Computed values

compound	symmetry	system	method	result	observed
tetragonal strontium hafnate	-	-	r²SCAN	cell parameter a 5.733 Å; length of lattice vector c 8.267 Å; density ρ 7.678 g cm⁻³; mean nearest-neighbour distance 2.179 Å; minimum Hf–neighbor distance d_min 2.067 Å	SrHfO3 (orthorhombic perovskite, Pnma): density = 7.6 g/cm³
La₂YLuO₆	P3m1	-1.5% (0001) biaxial strain	PBE	atomic volume 14.9 Å³ per atom	-
cubic titanium disulfide	Fd3̄m	-	SevenNet-0 (machine-learned potential)	lowest ω_opt(Γ) (< 0 if imaginary) 70.40 1/cm	-
AlBN2	Cm	+1% biaxial strain in the (001) plane	PBEsol	calculated minimum vertical band gap 2.721 eV	-